Simulation summary

We ran HSE on AgSn$_{5}$Sb$_{4}$ (I4/mmm) (remark: doubtful: it includes the strain energy of another functional's geometry) and found that its ΔH$_{f}$ is 0.10 eV/atom.

We ran MACE-MPA-0+D3(BJ) (machine-learned potential) on In3Ga2AsSb4 (Cm) and found that its ΔH$_{f}$ is -0.09 eV/atom.

We ran HSE on Ag$_{7}$AuGa$_{2}$Sb (Cm) and found that its ΔH$_{f}$ is -0.02 eV/atom.

We ran PET-OMat-S (machine-learned potential) on Au$_{12}$Zn$_{3}$Cu (Im-3m) and found that its ΔH$_{f}$ is -0.12 eV/atom.